{"compound": "Pd6CuIn", "space_group": "P4/mmm", "method": "r²SCAN", "Fermi-level density of states [per eV per atom]": 0.92}